Calculated properties

orthorhombic ordered Ta0.75Nb0.25N (Imm2, No. 44), -0.5% biaxial strain in the (010) plane | r2SCAN meta-GGA | density of states within about 0.2 eV of the Fermi level 0.032 states/eV per atom | energy relative to the unstrained cell 1.493 meV/atom | mean in-plane stress, positive in tension -4.166 GPa
orthorhombic ordered MgSe0.125Te0.875 (Pmm2, No. 25) | DFT (PBEsol) | hole mass (harmonic mean over directions) 0.419 m_e | shear modulus (Hill average) 11.97 GPa | Young's modulus (Hill average) 32.44 GPa | Poisson's ratio (Hill average) 0.355 | longitudinal speed of sound in a polycrystal 3.773 km/s
corundum-type Ga2O3 | rSCAN | calculated band gap 3.49 eV [measured: band gap = 5.1 eV (α, corundum)]
rhombohedral Na5CuAs2 (R-3m, No. 166) | r2SCAN meta-GGA | volume 22.3 Å³/atom
B2 RhAl, +1% biaxial strain in the (110) plane | DFT (PBEsol) | calculated band gap 0.00 eV
rhombohedral ordered Cd0.375Zn0.625Te (R3m, No. 160) | PBEsol+D3 | electron effective mass 0.07 m_e
tetragonal Ba2Pd4Sn3Bi (P-4m2, No. 115) | MS1 | density of states within about 0.2 eV of the Fermi level 0.548 states/eV per atom
CoNi3 (I4/mmm) | MACE-MPA-0 (machine-learned potential) | formation energy 0.00 eV/atom
hexagonal V3GeN2 (P6_3/mmc, No. 194), on the lattice of Ti3GeN2 | r2SCAN meta-GGA (remark: doubtful) | magnetic moment 0.33 μB/atom
body-centered cubic Ar | HSE06+D3 (remark: doubtful) | hole mass (harmonic mean over directions) 3.514 m_e
hexagonal Zr6CrAs2 (P-62m, No. 189) | SevenNet-0 (machine-learned potential) | lowest optical phonon at the zone centre (negative if imaginary) 85.11 cm⁻¹
Mo3S4Se2 (Cm) | evGW0@PBEsol | calculated smallest direct gap 1.737 eV